* YSF [P2_13]: r²SCAN calculated band gap E_g 4.31 eV